Computed values

When a substitutional vanadium atom in Si (charge 0, spin 1/2, about D2d symmetry, nucleus: Si with 3 Si at 2.35 Å and 1 V at 2.45 Å, 2.45 Å from the atom with the most spin, mean of 4 alike) is calculated with PBEsol on HSE06 geometries (remark: the ground state is unsure; not a gapped ground state in this method; sensitive to the k-mesh; the isotropic part lacks core polarization), the isotropic ²⁹Si hyperfine coupling a is 60.1 MHz and the axial ²⁹Si hyperfine coupling b (A∥ = a + 2b) is 4.04 MHz.
When Al on Si's site next to interstitial O in beta-Si3N4 (space group P63/m) (charge +1, spin 1, about C1 symmetry, nucleus: Si with 4 N at 1.71 to 1.77 Å, 1.77 Å from the atom with the most spin) is calculated with DD-PBE0 on HSE06 geometries (remark: the isotropic part lacks core polarization), the isotropic ²⁹Si hyperfine coupling a is 11.5 MHz and the axial ²⁹Si hyperfine coupling b (A∥ = a + 2b) is -0.04 MHz.
When a substitutional Al impurity at the Si site (AlSi) in Si2N2O (space group Cmc2_1, No. 36) (charge 0, spin 1/2, about C1 symmetry, nucleus: Si with 1 O at 1.61 Å and 3 N at 1.71 to 1.76 Å, 1.76 Å from the atom with the most spin, mean of 2 alike) is calculated with DFT-HSE06 (remark: the isotropic part lacks core polarization), the isotropic ²⁹Si hyperfine coupling a is 25.9 MHz and the axial ²⁹Si hyperfine coupling b (A∥ = a + 2b) is 0.19 MHz.
When a P–N defect pair (PC–NC) in 4H-SiC (4H polytype, charge +1, spin 1/2, on the hexagonal site of C and the hexagonal site of C, about C1 symmetry, nucleus: Si with 4 C at 1.87 to 1.89 Å, 2.76 Å from the atom with the most spin) is calculated with DFT-HSE06 (remark: sensitive to the k-mesh; the isotropic part lacks core polarization), the isotropic ²⁹Si hyperfine coupling a is -28.3 MHz and the axial ²⁹Si hyperfine coupling b (A∥ = a + 2b) is -1.10 MHz.